Simulation summary

Q: What does DFT-PBEsol give for Al4AgNi3 (No. 65)?
A: The volume per atom is 12.7 Å³/atom.

Task: estimate the SCAN result for a sheet of Sn3S2Te3Se (remark: doubtful).
Answer: VBM depth below vacuum 5.71 eV

Task: estimate the DFT-r2SCAN result for MoTi3N2 (No. 44).
Answer: cell length a 4.171 Å, lattice parameter b 4.175 Å, unit-cell edge length c 8.593 Å, density ρ 5.939 g/cc, mean nearest-neighbor separation 2.026 Å and shortest interatomic distance 1.983 Å

Task: estimate the LDA+U result for a sheet of TiNiO2Br2 (No. 25) (2-layer slab).
Answer: theoretical VBM–CBM gap 0.00 eV